formula	system	method	remark	result
(111)-oriented bixbyite Y2O3 with a bare surface	surface Y atom (bonded to 6 O; 1.0 Å below the surface's top heavy atom; one of 4 alike)	HSE06 ΔSCF on r2SCAN+rVV10 geometries	its lab check passed, but had no case like this; less sure for a transition metal in a compound	Y 3d5/2 binding energy shift relative to the substrate peak -0.37 eV
OH-terminated α-cristobalite SiO2(101) bearing 4.9 single Si–OH groups per square nanometer	Y atom (bonded to 15 C, and to O of the surface) of intact adsorbed Y(MeCp)3, areal coverage of 0.61 per square nanometer	HSE06 ΔSCF on r2SCAN+rVV10 geometries	not checked against measurements; less sure for a transition metal in a compound	core-level Y 3d5/2 binding-energy shift (relative to Y bonded to 15 C in gaseous Y(MeCp)3) -0.30 eV
gaseous tris(ethylcyclopentadienyl)yttrium (Y(EtCp)3)	Y atom (bonded to 15 C), isolated molecule	r2SCAN ΔSCF on r2SCAN+rVV10 geometries	its lab check passed, but lacked some of these elements; less sure for a transition metal in a compound	core-level Y 3d5/2 binding-energy shift (relative to Y bonded to 15 C in gaseous YCp3) -0.36 eV; initial-state part of the Y 3d5/2 shift (relative to Y bonded to 15 C in gaseous YCp3) -0.20 eV; final-state (screening) part of the Y 3d5/2 shift (relative to Y bonded to 15 C in gaseous YCp3) -0.16 eV